Calculated properties

r2SCAN meta-GGA gives Ba2Pd2S3Se (Pm) a Hill-averaged shear modulus GH of 17.38 GPa, a Young's modulus (Voigt–Reuss–Hill average) of 45.95 GPa, an E_mix (ref. BaPdS2 and BaPdSe2, both Cmcm) of 5.495 meV/atom, a νH of 0.322, a longitudinal sound velocity vl (polycrystalline) of 3.575 km/s and a transverse acoustic velocity vT in polycrystalline form of 1.832 km/s.

SevenNet-0+D3(BJ) (machine-learned potential) gives Cs2MgMnF6 (P4/mmm) a Hill-averaged shear modulus GH of 30.01 GPa, a Young's modulus (Voigt–Reuss–Hill average) of 77.16 GPa, an elastic stiffness constant C11 of 103.5 GPa, an elastic stiffness constant C12 of 34.92 GPa, an elastic stiffness constant C13 of 42.52 GPa and an elastic stiffness constant C33 of 92.50 GPa.

PET-MAD-S 1.6 (machine-learned potential) gives Cu2In2Sb (C2/m) a Hill-averaged shear modulus GH of 8.89 GPa, a Young's modulus (Voigt–Reuss–Hill average) of 25.50 GPa, a νH of 0.434, a longitudinal sound velocity vl (polycrystalline) of 3.148 km/s, a transverse acoustic velocity vT in polycrystalline form of 1.076 km/s and a ΘD (elastic) of 132.7 K.

MACE-MPA-0 (machine-learned potential) gives Ru3Ta5 (P4/mmm) (remark: doubtful: the cell is unstable against strain in DFT) a Hill-averaged shear modulus GH of 63.84 GPa, a Young's modulus (Voigt–Reuss–Hill average) of 177.0 GPa, an elastic stiffness constant C11 of 319.6 GPa, an elastic stiffness constant C12 of 230.1 GPa, an elastic stiffness constant C13 of 223.1 GPa and an elastic stiffness constant C33 of 345.4 GPa.

DFT (PBEsol) gives Ca2O8Ru3 (C2/m) (remark: doubtful) a Hill-averaged shear modulus GH of 50.59 GPa, a Young's modulus (Voigt–Reuss–Hill average) of 136.2 GPa, a νH of 0.345, a longitudinal sound velocity vl (polycrystalline) of 6.307 km/s, a transverse acoustic velocity vT in polycrystalline form of 3.064 km/s and a ΘD (elastic) of 446.2 K.

PET-OMat-S (machine-learned potential) gives ordered Cs0.5Li0.5I (Immm) a Hill-averaged shear modulus GH of 4.72 GPa, a Young's modulus (Voigt–Reuss–Hill average) of 12.30 GPa, a νH of 0.304, a longitudinal sound velocity vl (polycrystalline) of 2.131 km/s, a transverse acoustic velocity vT in polycrystalline form of 1.130 km/s and a ΘD (elastic) of 106.3 K.

PET-OMat-S (machine-learned potential) gives MgZn2Hg2S3Se2 (C2) a Hill-averaged shear modulus GH of 19.94 GPa, a Young's modulus (Voigt–Reuss–Hill average) of 53.05 GPa, an ω_max(Γ) of the simulation cell of 317.6 cm⁻¹, an E_mix (ref. MgZn4S3Se2 and MgHg4S3Se2, both I-4m2) of 3.799 meV/atom, a νH of 0.330 and a longitudinal sound velocity vl (polycrystalline) of 3.798 km/s.

HSE06 hybrid DFT predicts that Sc2Se2Te (Immm) has a Hill-averaged shear modulus GH of 29.96 GPa, a Young's modulus (Voigt–Reuss–Hill average) of 73.94 GPa, a νH of 0.234, a longitudinal sound velocity vl (polycrystalline) of 4.320 km/s, a transverse acoustic velocity vT in polycrystalline form of 2.546 km/s and a ΘD (elastic) of 280.1 K.

PET-OMat-S (machine-learned potential) predicts that MnPdCoNi5 (Amm2) has a Hill-averaged shear modulus GH of 72.19 GPa, a Young's modulus (Voigt–Reuss–Hill average) of 191.3 GPa, an ω_max(Γ) of the simulation cell of 279.6 cm⁻¹, an E_mix (ref. MnPdNi6 and MnPdCo6, both P-6m2) of -2.511 meV/atom, a νH of 0.325 and a longitudinal sound velocity vl (polycrystalline) of 5.523 km/s.

HSE06 hybrid DFT predicts that As2Au3Ba6Sb (Immm) has a Hill-averaged shear modulus GH of 21.34 GPa, a Young's modulus (Voigt–Reuss–Hill average) of 53.26 GPa, an E_mix (ref. Ba2AuSb and Ba2AuAs, both Fm-3m) of 0.745 meV/atom, a νH of 0.248, a longitudinal sound velocity vl (polycrystalline) of 2.999 km/s and a transverse acoustic velocity vT in polycrystalline form of 1.737 km/s.

PET-OMAD-S (machine-learned potential) gives Cs2TcBr4I2 (I4/mmm) a Hill-averaged shear modulus GH of 6.33 GPa, a Young's modulus (Voigt–Reuss–Hill average) of 16.48 GPa, an elastic stiffness constant C11 of 21.78 GPa, an elastic stiffness constant C12 of 8.81 GPa, an elastic stiffness constant C13 of 11.86 GPa and an elastic stiffness constant C33 of 16.05 GPa.

PET-OMat-S (machine-learned potential) gives CoNiCu6 (R3m) a Hill-averaged shear modulus GH of 57.83 GPa, a Young's modulus (Voigt–Reuss–Hill average) of 154.3 GPa, an elastic stiffness constant C11 of 259.3 GPa, an elastic stiffness constant C12 of 116.4 GPa, an elastic stiffness constant C13 of 94.48 GPa and an elastic stiffness constant C33 of 268.4 GPa.